PBE predicts that GaInAsSb [Pmm2, no. 25] (uniaxial ε_[010] = +2%, ε⊥ = 0) has a mean NN distance of 2.644 angstrom, a d_min(Ga–first shell) of 2.578 angstrom and a maximum first-shell bond length around gallium of 2.708 angstrom.
rev-vdW-DF2 gives VWS2Se2 [P3m1, no. 156] (at the lattice parameters of NbWS2Se2) a mean NN distance of 2.448 angstrom and an average distance from the V site to its 6 nearest neighbors of 2.443 angstrom.
PBE gives LaPd5 [P6/mmm, no. 191] (at the lattice parameters of LaCo5) a mean NN distance of 2.530 angstrom and an average distance from the Pd site to its first coordination shell of 2.476 angstrom.
PBEsol gives SnSi4Ge5 [R3m, no. 160] (+2% (0001) biaxial strain, out-of-plane dimension fixed) a mean NN distance of 2.434 angstrom, a d_min(Si–first shell) of 2.396 angstrom and a maximum first-shell bond length around silicon of 2.469 angstrom.